Computed values

PBE0 gives W$_2$MoSiGe$_5$ (C2, monoclinic) a computed band gap of 0.00 eV.
HSE06@PBE predicts that the (110) surface of zinc-blende AlAs (F-43m) (8.1 Å film) has a computed band gap of 1.89 eV. Experiment gives bulk AlAs (zincblende, F-43m) a band gap of 2.13 eV (300 K, indirect).